{"formula": "NiCoAs", "sg": "Pnma", "case": "point defect V_As⁰, vs. pure elements, 24 atoms/cell", "xc": "PBEsol", "E_form [eV]": 3.38}
{"formula": "CsCuS", "sg": "Cmcm", "case": "neutral S-on-Cu antisite, 36-atom cell, from the pure elements", "xc": "r²SCAN", "remark": "doubtful", "E_form [eV]": 0.74}
{"formula": "Zr2VCo3", "sg": "R-3m", "case": "neutral V vacancy, 24-atom cell, from the pure elements", "xc": "PBEsol", "E_form [eV]": 2.27}
{"formula": "Al₆GaP₄As₃", "sg": "R3m", "case": "point defect V_As⁰ (site 2 of 3), vs. pure elements, 42 atoms/cell", "xc": "LDA", "remark": "doubtful: it includes the strain energy of another functional's geometry", "E_form [eV]": 4.05}
{"formula": "ordered In₀.₅Ga₀.₅P₀.₇₅As₀.₂₅", "sg": "Pm", "case": "point defect In_Ga⁰ (site 2 of 4), vs. pure elements, 32 atoms/cell", "xc": "SevenNet-0 (machine-learned potential)", "E_form [eV]": 0.39}
{"formula": "ordered BeSe₀.₅Te₀.₅", "sg": "P4̄m2", "case": "point defect Oᵢ⁰, vs. pure elements, 32 atoms/cell", "xc": "r²SCAN", "E_form [eV]": -0.91}
{"formula": "Au7Al3", "sg": "P63mc", "case": "neutral Al-on-Au antisite (12-fold site), 40-atom cell, Al-rich", "xc": "PBEsol", "remark": "doubtful", "E_form [eV]": -0.24}
{"formula": "Ni₂CoMgC", "sg": "P4/mmm", "case": "point defect Co_Ni⁰, vs. pure elements, 30 atoms/cell", "xc": "PBEsol", "E_form [eV]": 0.14}
{"formula": "CsH₅P₂O₈", "sg": "P1̄", "case": "point defect V_O⁰ (site 8 of 8), vs. pure elements, 32 atoms/cell", "xc": "SevenNet-0 (machine-learned potential)", "E_form [eV]": 3.38}
{"formula": "ordered Hf₀.₂Zr₀.₈C", "sg": "I4/mmm", "case": "point defect Zr_Hf⁰, vs. pure elements, 50 atoms/cell", "xc": "r²SCAN", "E_form [eV]": 0.13}
{"formula": "ZrHf₂Sc₃N₆", "sg": "C2/m", "case": "point defect V_Sc⁰ (site 1 of 2), vs. pure elements, 36 atoms/cell", "xc": "SOGGA11", "remark": "doubtful: it includes the strain energy of another functional's geometry", "E_form [eV]": 4.25}
{"formula": "Ta2Nb6AsP7", "sg": "Pm", "case": "neutral Nb interstitial, 32-atom cell, from the pure elements", "xc": "r²SCAN", "E_form [eV]": 5.91}
{"formula": "Al₂Ni₃PdZr₂", "sg": "P3m1", "case": "point defect Ni_Al⁰ (next to 6 Ni), vs. pure elements, 32 atoms/cell", "xc": "HSE06", "remark": "doubtful: it includes the strain energy of another functional's geometry", "E_form [eV]": 1.83}
{"formula": "Zn₆MgSe₅Te₂", "sg": "R3m", "case": "point defect V_Se⁰ (site 3 of 5), vs. pure elements, 42 atoms/cell", "xc": "r²SCAN+D4", "remark": "doubtful: it includes the strain energy of another functional's geometry", "E_form [eV]": 4.19}
{"formula": "PH4Br", "sg": "P4/nmm", "case": "neutral Br vacancy, 48-atom cell, from the pure elements", "xc": "PET-OMat-S+D3(BJ) (machine-learned potential)", "E_form [eV]": 1.85}
{"formula": "La2Zn7Ga", "sg": "P-4m2", "case": "neutral Zn vacancy (site 5 of 5), 30-atom cell, from the pure elements", "xc": "r²SCAN", "E_form [eV]": 1.39}